Computed values

Hf(OMe)4 adsorbed on Si(100)-(2×1), with one Cl on each dimer atom (molecular adsorbate, areal density 0.85 nm⁻²) was studied in RPBE-D3//r2SCAN+rVV10 (remark: not checked against measurements; counts from the monomer, though the vapour can be largely dimers; at best metastable, as a reacted form is lower in r2SCAN+rVV10), where its Ead (negative values indicate attraction to the surface) equals -0.44 eV. gaseous RuH2(PF3)4 (name: dihydridotetrakis(trifluorophosphine)ruthenium) was studied in B2GP-PLYP-D3(BJ)//ωB97X-D3(BJ) (remark: not checked against measurements; an electronic state is unsure), where its vertical ionization potential equals 10.71 eV. Within r2SCAN meta-GGA, a platinum atom occupying a zirconium lattice site in monoclinic zirconia (P2_1/c, monoclinic) (ground-state configuration in each charge state) (remark: not checked against measurements) is found to have a relaxation volume of the defect with charge -2, electron chemical potential at the VBM of 5.4 Å³, a relaxation volume at charge -2, Fermi level at the bottom of the conduction band of 5.1 Å³, a rate of change of the formation energy with equibiaxial tensile strain in (001), charge -2, Fermi level at the top of the valence band of -189 meV/% and a dE_f/dε (uniaxial stress ∥ [100], tensile ε > 0, q = -2, EF = E_VBM) of -75 meV/%. Within DFT (PBEsol), a rutile cell of 8 TiO2 formula units with 2 Ti replaced with Al and 1 O atom removed ((101) film strained to lattice-match IrO2, minimum-energy configuration among those sampled, P1 space group, ideal rutile coordinate system) (remark: not checked against measurements) is found to have a cell length a of 4.598 angstrom, a length of lattice vector b of 4.473 angstrom, a c lattice parameter of 2.954 angstrom, a cell volume per formula unit of 30.37 Å³ and a max. cell-angle deviation from 90° of 1.8 deg. the dissociation of GaHFCl into GaFCl and H in the gas phase was studied in PBE0-D3(BJ)//ωB97X-D3(BJ) (remark: not checked against measurements), where its bond dissociation energy at 0 K equals 3.18 eV. A freestanding 0.57-nm-diameter nanowire oriented along the [100] direction of gold (Fm-3m, cubic) (6 atoms per unit cell) was studied in PBEsol on rescaled r2SCAN geometries (remark: this method missed its lab check on elements' work functions; partly reconstructed from the ideal cut; may not be converged in k-points), where its workfunction ϕ equals 5.45 eV. Within ωB97M-V//ωB97X-D3(BJ), the gas-phase dissociative electron attachment e⁻ + YCl3(NCMe) → YCl2(NCMe) + Cl⁻ (NCMe: acetonitrile) (remark: not checked against measurements) is found to have a reaction threshold energy from thermochemistry at 0 K of 1.64 eV. Within ωB97X-D3(BJ), gaseous GeBrI (name: bromoiodogermylene) is found to have a harmonic normal-mode frequency no. 1 of 3 counted from the lowest of 93 cm⁻¹, a harmonic normal-mode frequency no. 2 of 3 counted from the lowest of 258 cm⁻¹ and a harmonic normal-mode frequency no. 3 of 3 counted from the lowest of 301 cm⁻¹. Mo(C6H6)2 on θ = 0.5 ML O (threefold hollows, 2×1) on Mo(110) (coverage 0.89 per nm², reacted: split into MoC6H6 (on Mo and O) and C6H6 (unbound), 6 Mo-C bonds opened) was studied in rev-vdW-DF2 (remark: not checked against measurements; other products may be lower), where its reaction energy for chemisorption from the gas, with reaction at the surface (negative = exothermic) equals -2.42 eV. The reaction Si-CH3 + HF → Si-F + CH4 of one molecule with one Si-CH3 bond in amorphous SiC:H dielectric whose H atomic fraction is 42% (represented by Si40C44H60) (search over bonds of this kind, lowest result) was studied in r2SCAN on r2SCAN+rVV10 geometries (remark: barely checked against measurements; the glass is a bond-switching model; probably about 0.2 eV too low, to judge by coupled cluster on molecules), where its transition state energy ETS (referenced to the free gas and pristine glass) equals 1.26 eV. A Hf atom (in C12H15HfS; bonded to 10 C and S, and to O of the surface) of the adsorbed product of the step O-Hf(MeCp)2(OMe)* + H2S → O-Hf(MeCp)2(SH)* + MeOH (earlier: Hf(MeCp)2Me(OMe) binds at O-H and loses Me as CH4) on α-cristobalite SiO2(101) slab with single (Q3) silanols at a coverage of 4.9 nm⁻² (surface concentration Γ = 0.61 nm⁻²) was studied in r2SCAN ΔSCF on r2SCAN+rVV10 geometries (remark: its lab check passed, but had no case like this; its calibration, in a metal, may not carry over; the product may have lower forms; less sure for a transition metal in a compound), where its binding energy Eb of the hafnium 4f7/2 level with respect to the vacuum level of the surface without adsorbates (calibrated to one measured line) equals 21.71 eV. the aqueous conversion of [In(C2O4)(OH)(H2O)3] (octahedral, singlet, ligand bound by 2 carboxyl O) to [In(C2O4)(OH)(H2O)2] (trigonal bipyramidal, singlet, ligand bound by 2 carboxyl O) (balanced by liquid water; ligand, in any protonation state: oxalate) was studied in LC-ωPBE-D3(BJ)/SMD//B3LYP-D4 with no outer waters (remark: not checked against measurements), where its change in standard Gibbs free energy at 25 °C equals 16.0 kJ/mol. Within B2GP-PLYP-D3(BJ)//ωB97X-D3(BJ), the gas-phase dissociative ionization e⁻ + SiFClI2 → SiClI2 + F⁺ + 2 e⁻ (remark: not checked against measurements) is found to have a reaction threshold energy from thermochemistry at 0 K of 23.57 eV. Within RPBE, the Σ3 (110) twist grain boundary in rock-salt TiC (remark: not checked against measurements) is found to have a W_sep of 3.07 J/m². the gas-phase dissociation TaCl2(OMe)⁻ → TaCl(OMe)⁻ + Cl was studied in ωB97M-V//ωB97X-D3(BJ) (remark: not checked against measurements; a ground state's spin is unsure), where its energy of dissociation at 0 K equals 4.62 eV. The initial uptake of (2,4-dimethylpentadienyl)(ethylcyclopentadienyl)ruthenium after the inhibitor acetylacetone (enol) (100 Pa; a full layer wherever it stays) on bare TiN(100) surface versus an amorphous SiO2 surface with 4.1 OH per nm² (10 Pa precursor partial pressure) was studied in transition-state theory on optB88-vdW//r2SCAN+rVV10 (no better than guessing on published processes) (remark: r2SCAN+rVV10 missed its lab check on sticking probabilities; first steps on ideal surfaces, not a film's selectivity; one patch of a glass that a learned potential made; the slab has a lower form; this approach missed its lab check on selectivity; uptake on SiO2 is rough; uptake on TiN(100) is rough), where its decades of uptake selectivity, TiN(100) over SiO2, at 250 °C equals -47.0 and its decades of uptake selectivity, TiN(100) over SiO2, at 350 °C equals -40.5.